According to RPBE, InGaAl2O6 (space group R3) (remark: doubtful: it includes the strain energy of another functional's geometry) has a formation energy of -2.07 eV/atom.
According to DFT-PBEsol, Br3 Cd1 Cl3 Cs2 Zn1 (space group P3m1) (remark: doubtful: it includes the strain energy of another functional's geometry) has a formation energy of -1.47 eV/atom.
At the DFT-PBEsol level, B2 K2 O12 Rb1 Ta3 (space group Amm2) shows a formation energy of -2.67 eV/atom.
At the DFT (LDA) level, Ag2 Ge1 Pb1 S4 (space group Aem2) (remark: doubtful: it includes the strain energy of another functional's geometry) shows a formation energy of -0.24 eV/atom. Experiment gives Ag2 Ge1 Pb1 S4 (phase not stated) a formation enthalpy of -303.6 kJ/mol (298 K, saturated solid solution based on the compound, extrapolated from 240-290 C, EMF).